Computed values

A (0001)-oriented surface of Pt8Ag (P-31m) (20.4 Å thick) was studied in r2SCAN+SOC, where its average DOS within approximately ±0.2 eV of the Fermi level equals 1.356 states/eV per atom.
A (010)-oriented surface of Pt5PdGe2Si (Amm2) (17.1 Å thick) was studied in r2SCAN, where its average DOS within approximately ±0.2 eV of the Fermi level equals 0.270 states/eV per atom.
A slab cut parallel to the (010) plane of CaZr5N6 (around 15 Å thick, {110} surface in the parent cubic setting, substitutional O on the outermost N sites) was studied in r2SCAN, where its average DOS within approximately ±0.2 eV of the Fermi level equals 0.414 states/eV per atom.
Within PBEsol, a (111)-oriented surface of CmO2 (Fm-3m) (9.3 Å thick) (remark: doubtful) is found to have an average DOS within approximately ±0.2 eV of the Fermi level of 0.642 states/eV per atom and a spin polarization ratio near the Fermi energy of 100 %.